Simulation summary

Task: estimate the PET-OMat-S (machine-learned potential) result for tetragonal IrZr2 in I4/mcm.
Answer: atomic volume 20.5 Å³ per atom

Task: estimate the r2SCAN+SOC result for La2AsTe in P4/mmm.
Answer: atomic volume 31.9 Å³ per atom

Task: estimate the r2SCAN+SOC result for tetragonal Li2RuZr3 in P4/mmm.
Answer: atomic volume 18.3 Å³ per atom

Task: estimate the DFT (PBEsol) result for tetragonal Ca4GeTe4Se in I4.
Answer: atomic volume 29.5 Å³ per atom